DFT results

* oxygen vacancy with added fluorine near the interface between Al2O3 and (001) germanium, depth 0.4 Å into a-Al2O3 above interface 1, the upper Ge(001) face: TASK (remark: one site in one model; shallow levels aren't counted; includes a wider rearrangement of the stack; its depth differs with its charge) ground-state charge state in the p-type limit (EF at the Ge VBM) 1 e, stable charge state at the Ge CBM -1 e
* V_O defect in the interface region of HfO2 on Ge(001), depth 3.5 Å in a-HfO2 from interface 2, the lower face of Ge(001), with 3 Hf nearest neighbours: HISS (remark: one site in one model; shallow levels aren't counted; the defect moves or rebonds away from this site; a lower structure may be missing) ground-state charge state in the p-type limit (EF at the Ge VBM) 2 e, stable charge state at the Ge CBM 0.00 e
* interstitial H near the Ge(111)/GeO2 interface, 6.2 Å into Ge from interface 1, 2 Ge bonds at q = +1, 1 Ge bonds at q = -1: HSE06 hybrid DFT (remark: one site in one model; shallow levels aren't counted) ground-state charge state in the p-type limit (EF at the Ge VBM) 1 e, stable charge state at the Ge CBM -1 e